At the WC level, Pb3In4O9 [R32, No. 155] (on the lattice of Ba3In4O9) shows a calculated direct band gap of 1.907 eV.